{"compound": "gaseous BMeF2⁺", "system": "doublet, cation of: difluoro(methyl)borane", "method": "ωB97X-D3(BJ)", "remark": "a structure keeps a stray imaginary mode", "boron–carbon distance [Å]": 1.876, "B–F interatomic distance (central atom to ligand) [Å]": 1.272, "smallest carbon–boron–fluorine angle [degrees]": 109, "maximum C-B-F angle [degrees]": 113, "fluorine–boron–fluorine angle [degrees]": 138}
{"compound": "gaseous BMe2(SH)", "method": "PBE0-D3(BJ)", "d_B-C (central atom-ligand bond) [Å]": 1.566, "d_B-S (central atom-ligand bond) [Å]": 1.796, "IAO atomic charge at the B center [e]": 0.20, "central-atom B charge from Bader charge analysis [e]": 1.93}
{"compound": "transition state of the gas-phase ligand exchange Pt(CH3)2(cod) + BH3 → PtH(CH3)(cod) + BH2CH3", "system": "singlet path; cod: 1,5-cyclooctadiene", "method": "ωB97X-D3(BJ)", "r_B–C (forming bond) [Å]": 2.21, "Mayer bond order of the forming B-C bond": 0.34}
{"compound": "gaseous [BMe2(NMe2)]2", "method": "PBE0-D3(BJ)", "d_B-C (central atom-ligand bond) [Å]": 1.608, "d_B-N (central atom-ligand bond) [Å]": 1.632, "IAO atomic charge at the B center [e]": 0.26, "central-atom B charge from Bader charge analysis [e]": 2.02, "spacing between the two central atoms [Å]": 2.254}
{"compound": "gaseous [BMe2Cl]2", "method": "PBE0-D3(BJ)", "d_B-C (central atom-ligand bond) [Å]": 1.555, "d_B-Cl (central atom-ligand bond) [Å]": 1.784, "IAO atomic charge at the B center [e]": 0.34, "central-atom B charge from Bader charge analysis [e]": 2.02, "spacing between the two central atoms [Å]": 3.609}
{"compound": "transition state of the gas-phase ligand exchange Ni(CH2CHCH2)Cp + BH3 → NiHCp + BH2CH2CHCH2", "system": "step 1 of 2 on the singlet surface", "method": "ωB97X-D3(BJ)", "B–C distance (bond formed in the reaction) [Å]": 2.13, "Mayer bond order of the new B–C bond made by the reaction": 0.36}
{"compound": "gaseous BMe2⁺", "system": "singlet, cation of: dimethylboron", "method": "ωB97X-D3(BJ)", "B–C interatomic distance (central atom to ligand) [Å]": 1.479, "carbon–boron–carbon angle [degrees]": 180}
{"compound": "gaseous BEt2⁺", "system": "singlet, cation of: diethylboron", "method": "ωB97X-D3(BJ)", "B–C interatomic distance (central atom to ligand) [Å]": 1.484, "carbon–boron–carbon angle [degrees]": 179}